When MnPd7Sb2Te2 [I4/mmm] is calculated with DFT-r2SCAN, the DOS at the Fermi level (SOC included) is 0.40 per eV per atom.

We ran DFT-r2SCAN on Mg2Pt4Zn3 [C2/m] and found that its DOS at the Fermi level (SOC included) is 0.29 per eV per atom and its spin-orbit-corrected cohesive energy E_coh is 3.80 eV per atom.

We ran r2SCAN+rVV10 on Ag2SbSiTe4 [Fmm2] and found that its DOS at the Fermi level (SOC included) is 0.20 per eV per atom.

When TiPtIn [P-62m] is calculated with DFT-r2SCAN, the DOS at the Fermi level (SOC included) is 0.23 per eV per atom.

We ran DFT-r2SCAN on CaIrAs [I41md] and found that its DOS at the Fermi level (SOC included) is 0.38 per eV per atom.

We ran DFT-r2SCAN on Pd9Al2Sb [P4/mmm] and found that its DOS at the Fermi level (SOC included) is 0.60 per eV per atom.

When Zr3Ir2PdZn2Al [Amm2] is calculated with DFT-r2SCAN, the DOS at the Fermi level (SOC included) is 0.65 per eV per atom.

When BaPdInSn2 [I4mm] is calculated with DFT-r2SCAN, the DOS at the Fermi level (SOC included) is 0.33 per eV per atom.